Computed values

Formula, Space group, Method, Result
orthorhombic CeTcH4 (cerium technetium hydride), Ama2, r²SCAN, volume 10 Å³ per atom
KLiHgBr4, P21/m, r2SCAN+rVV10, quadrupole coupling size (Li) 0.024 MHz; highest NQR line (Li) 0.012 MHz
orthorhombic Ni3VTe2S2, Cmm2, r²SCAN, mean Bader basin volume (Ni) 14.1 Å³; mean Bader basin volume (V) 10.0 Å³; mean Bader basin volume (Te) 31.7 Å³; mean Bader basin volume (S) 23.4 Å³
orthorhombic intermetallic Ni5Zn2, Cccm, r²SCAN, mean Bader basin volume (Ni) 11.5 Å³; mean Bader basin volume (Zn) 11.8 Å³